First-principles data

Formula  Symmetry  Case  Theory  Remark  Result  measured
TiTaCo2Al4  P4mm  -  r2SCAN  -  near-Fermi-level density of states (DOS, window half-width ≈ 0.4 eV) 0.626 states/eV per atom  -
rhombohedral BaPdNiGa(11-20) surface  R3m  8.6 Å film  r2SCAN  -  near-Fermi-level density of states (DOS, window half-width ≈ 0.2 eV) 0.528 states/eV per atom  -
NaGaGeS4  I-4  B substituting for Ge, 1 in 4  CAM-B3LYP  -  calculated HOMO-LUMO energy gap ΔEHL 0.000 eV; net spin magnetic moment per cell 1 μ_B; highest spin magnetic moment among all atomic sites 0.133 μ_B  -
tetragonal V₃S₂  I4/mmm  2D sheet, 2 layers  r²SCAN+rVV10  -  energy of cleavage 0.53 J/m²  -
NbAu2  P6/mmm  Mg substituting for Au, 1 in 18  PET-OMat-S (machine-learned potential)  -  ΔE_sub -0.13 eV  -
BaIrPtO6  P312  -  PBEsol  -  magnetic moment 0.16 μB/atom  -
trigonal BaMgAsH(11-20) surface  P3m1  6.8 Å film  HISS  -  E_vac − E_VBM 4.60 eV  -
tetragonal SrCuSF  P4/nmm  -  PBEsol  -  formation energy from the elements -2.13 eV/atom  -
monoclinic BaCrSeO₆  C2  -  PBEsol+SOC  -  highest spin magnetic moment among all atomic sites 1.854 μ_B; max. abs. orbital moment on a single atom 0.035 μ_B  -
orthorhombic SrHgPb  Cmc2₁  La_Sr, 1 in 8  r2SCAN  -  near-Fermi-level density of states (DOS, window half-width ≈ 0.4 eV) 0.340 states/eV per atom  -
orthorhombic ordered PbS₀.₅Se₀.₅(1 0 0) surface  Pmn2₁  8.6 Å film  PBE0@PBE  -  CBM depth below vacuum 2.94 eV  -
Ta4W3Ru  Pmmm  -  HSEsol  -  near-Fermi-level density of states (DOS, window half-width ≈ 0.4 eV) 0.405 states/eV per atom  -
orthorhombic ordered Sr₂NiPt₃Si₁.₅Ge₂.₅  Fmm2  -  vdW-DF3-opt2  doubtful: it includes the strain energy of another functional's geometry  energy relative to the composition-weighted average of Sr₂NiPt₃Si₄ and Sr₂NiPt₃Ge₄ in their P-4m2 forms 1.446 meV/atom  -
triclinic SrBiAsO₅  P-1  N_O (site 5 of 5), 1 in 30  r2SCAN  -  calculated largest energy gap near the Fermi level 2.580 eV; calculated HOMO-LUMO energy gap ΔEHL 1.058 eV  -
orthorhombic Ca₂Pd₂Cu(1 0 0) surface  Immm  8.5 Å film  WC  -  near-Fermi-level density of states (DOS, window half-width ≈ 0.2 eV) 0.324 states/eV per atom  -
K2NiF4-type Ba₂SnO₄(1 0 0) surface  -  6.2 Å film  PBEsol  -  calculated electronic band gap 1.63 eV  -
Au5Ag2Al  Pbam  -  PET-OMAD-S (machine-learned potential)  -  compression modulus 139 GPa  -
Pd2Si  Fm-3m  -  r2SCAN  -  unit-cell parameter a 5.691 Å  -
rutile GeO₂  P4₂/mnm  Be_Ge, 1 in 16  r2SCAN  -  calculated largest energy gap near the Fermi level 2.753 eV; calculated HOMO-LUMO energy gap ΔEHL 0.000 eV  undoped GeO2 (rutile, P42/mnm): optical gap 5.35 eV (direct-allowed transition)
tetragonal BaMgPt₂In  I-4m2  -  HISS  -  near-Fermi-level density of states (DOS, window half-width ≈ 0.4 eV) 0.389 states/eV per atom; Voigt–Reuss–Hill shear modulus 23.62 GPa; VRH Young's modulus 64.23 GPa; elastic stiffness c11 101.7 GPa; elastic stiffness c12 51.07 GPa; elastic stiffness c13 66.86 GPa  -
rhombohedral ordered Sr₀.₅Ca₀.₅F  R-3m  -  HSE06  -  compression modulus 43 GPa  -
trigonal Ni₂Ag₂In₅Bi  P3m1  -  AM05  -  near-Fermi-level density of states (DOS, window half-width ≈ 0.4 eV) 0.433 states/eV per atom  -
orthorhombic MgLa₂O₄(1 1 0) surface  Cmce  7.5 Å film  r2SCAN  -  calculated smallest direct gap 3.660 eV  -
tetragonal Ti₇NbMo₂Ni₂  I4mm  -  r2SCAN  -  formation energy from the elements -0.11 eV/atom  -
trigonal TaSi₂  P3₁12  W_Ta, 1 in 9  LDA  doubtful: it includes the strain energy of another functional's geometry  ΔE_sub 0.61 eV  -
tetragonal WRu₂(0 0 1) surface  I4₁/amd  17.6 Å film  rev-vdW-DF2  doubtful: it includes the strain energy of another functional's geometry  surface energy 3.53 J/m²  -
triclinic ordered Zn₀.₂Cd₀.₈S₀.₈Se₀.₂  P1  -  Stillinger-Weber (force field)  -  compression modulus 64 GPa  -
V4WIr5  P4/mmm  -  HSE06  -  near-Fermi-level density of states (DOS, window half-width ≈ 0.2 eV) 0.715 states/eV per atom  -
monoclinic Sc₂Ag₃Ga₂  C2/m  Hg_Ga, 1 in 8  r²SCAN-L  -  near-Fermi-level density of states (DOS, window half-width ≈ 0.4 eV) 0.570 states/eV per atom  -
monoclinic Ru₄Ir₃RhCo₂  C2  -  PBEsol  -  average bond length from Rh to its 12 closest atoms 2.667 Å; average bond length from Ir to its 12 closest atoms 2.667 Å  -
monoclinic Sc₂GeTe₄  C2/m  Pb_Ge, 1 in 5  PBEsol  doubtful: it relaxed to a cell whose proportions differ from the given one's by over 8%  ΔE_sub -0.34 eV  -
monoclinic HfVO₄  C2/m  -  HSE12  -  calculated HOMO-LUMO energy gap ΔEHL 3.869 eV; highest spin magnetic moment among all atomic sites 0.797 μ_B  -